{"compound": "nitrogen-decorated oxygen vacancy close to the a-Al2O3/bixbyite-In2O3(001) interface", "system": "at a depth of 0.0 Å from interface 1 in bixbyite In2O3", "method": "HISS", "remark": "one site in one model; not checked against measurements", "binding energy (positive if bound) relative to a free N atom (charge 0 before and after) [eV]": 4.36, "binding energy (positive if bound) relative to a free N atom (Fermi level at the CBM of bixbyite In2O3) [eV]": 5.06}
{"compound": "V_O with added N near the a-HfO2/a-In2O3 interface", "system": "d_int = 1.3 Å (in a-In2O3, from interface #1)", "method": "HISS", "remark": "one site in one model; not checked against measurements", "binding energy (positive if bound) relative to a free N atom (charge 0 before and after) [eV]": 3.71}
{"compound": "an O vacancy with added N near the interface of amorphous Al2O3 on amorphous InGaZnO4", "system": "0.6 Å into the amorphous Al2O3 from interface 1", "method": "HSE06", "remark": "one site in one model; not checked against measurements", "binding energy (positive if bound) relative to a free N atom (charge 0 before and after) [eV]": 6.15}
{"compound": "an O vacancy with added N near the interface of amorphous HfO2 on amorphous InGaZn4O7", "system": "0.6 Å into the amorphous InGaZn4O7 from interface 1", "method": "HSE06", "remark": "one site in one model; a nearby site is lower; a lower state of another sort isn't counted; includes a wider rearrangement of the stack; a lower structure may be missing; its depth differs with its charge; not checked against measurements", "binding energy (positive if bound) relative to a free N atom (charge +2 before and after) [eV]": 2.21, "binding energy (positive if bound) relative to a free N atom (Fermi level at the VBM of amorphous InGaZn4O7) [eV]": 2.21, "binding energy (positive if bound) relative to a free N atom (Fermi level at mid-gap of amorphous InGaZn4O7) [eV]": 2.21}
{"compound": "V_O with added N near the a-Al2O3/a-In3GaZn2O8 interface", "system": "d_int = 2.6 Å (in a-In3GaZn2O8, from interface #1)", "method": "HISS", "remark": "one site in one model; the defect moves or rebonds away from this site; a lower structure may be missing; includes a wider rearrangement of the stack; not checked against measurements", "binding energy (positive if bound) relative to a free N atom (charge +2 before and after) [eV]": 2.15, "binding energy (positive if bound) relative to a free N atom (Fermi level at the VBM of amorphous In3GaZn2O8) [eV]": 3.81, "binding energy (positive if bound) relative to a free N atom (Fermi level at mid-gap of amorphous In3GaZn2O8) [eV]": 2.22}
{"compound": "V_O with added N near the a-Al2O3/a-InGaZn4O7 interface", "system": "d_int = 1.9 Å (in a-Al2O3, from interface #1)", "method": "r2SCAN", "remark": "one site in one model; a lower structure may be missing; includes a wider rearrangement of the stack; its depth differs with its charge; not checked against measurements", "binding energy (positive if bound) relative to a free N atom (charge +2 before and after) [eV]": 0.82}
{"compound": "V_O with added N near the a-SiO2/a-InGaZnO4 interface", "system": "d_int = 2.2 Å (in a-InGaZnO4, from interface #1)", "method": "HISS", "remark": "one site in one model; a lower structure may be missing; a nearby site is lower; a lower state of another sort isn't counted; includes a wider rearrangement of the stack; an unsure charge correction; not checked against measurements", "binding energy (positive if bound) relative to a free N atom (Fermi level at the VBM of amorphous InGaZnO4) [eV]": 6.33, "binding energy (positive if bound) relative to a free N atom (Fermi level at mid-gap of amorphous InGaZnO4) [eV]": 2.77}
{"compound": "V_O with added N near the a-HfO2/a-In3GaZn2O8 interface", "system": "d_int = 6.4 Å (in a-In3GaZn2O8, from interface #1)", "method": "HISS", "remark": "one site in one model; includes a wider rearrangement of the stack; not checked against measurements", "binding energy (positive if bound) relative to a free N atom (charge +1 before and after) [eV]": 2.99}
{"compound": "V_O with added N near the a-Al2O3/a-InGa3Zn2O8 interface", "system": "d_int = 0.8 Å (in a-InGa3Zn2O8, from interface #2)", "method": "HSE06", "remark": "one site in one model; not checked against measurements", "binding energy (positive if bound) relative to a free N atom (charge 0 before and after) [eV]": 5.14}
{"compound": "V_O with added N near the a-HfO2/a-InGa3Zn2O8 interface", "system": "d_int = 5.8 Å (in a-HfO2, from interface #1)", "method": "HSE06", "remark": "one site in one model; a lower structure may be missing; includes a wider rearrangement of the stack; not checked against measurements", "binding energy (positive if bound) relative to a free N atom (charge +2 before and after) [eV]": 1.94, "binding energy (positive if bound) relative to a free N atom (Fermi level at the VBM of amorphous InGa3Zn2O8) [eV]": 6.75, "binding energy (positive if bound) relative to a free N atom (Fermi level at mid-gap of amorphous InGa3Zn2O8) [eV]": 3.89}
{"compound": "V_O with added N near the a-Al2O3/a-SiO2 interface", "system": "d_int = 0.6 Å (in a-Al2O3, from interface #1)", "method": "HSE06", "remark": "one site in one model; an unsure charge correction; not checked against measurements", "binding energy (positive if bound) relative to a free N atom (charge +1 before and after) [eV]": 4.48}